Task: estimate the GGA-PBE result for fluorite-type barium dibromide.
Answer: shear modulus (Hill average) 9.12 GPa, Young's modulus (Hill average) 24.33 GPa, elastic constant C11 43.83 GPa, elastic constant C12 14.62 GPa and elastic constant C44 6.59 GPa

Task: estimate the PET-OMat-S (machine-learned potential) result for rhombohedral Y2Pt2BiSb (space group R3m, no. 160).
Answer: shear modulus (Hill average) 46.95 GPa, Young's modulus (Hill average) 120.8 GPa, elastic constant C11 158.1 GPa, elastic constant C12 63.10 GPa, elastic constant C13 60.98 GPa and elastic constant C33 160.4 GPa